- CdSc2Ag (No. 123): hybrid DFT (HSE06) theoretical VBM–CBM gap 0.0 eV